Simulation summary

Formula, Space group, Method, Result
BeHg₃Se₄, "I4̄2m, No. 121", r2SCAN+rVV10, vertical energy gap from the conduction band edge to the next band up 2.23 eV; minimum energy spacing between the highest and second-highest valence bands near the band edge 0.00 eV; lowest hole effective mass in any crystal direction 0.55 m_e; highest hole effective mass in any crystal direction 0.59 m_e; absolute VBM offset between spin channels 0.00 eV; splitting between the top two valence bands at the VBM 0.00 eV
CrW₃B₄, "Amm2, No. 38", r2SCAN meta-GGA, rigidity modulus 207 GPa; Young's modulus (Y) 512 GPa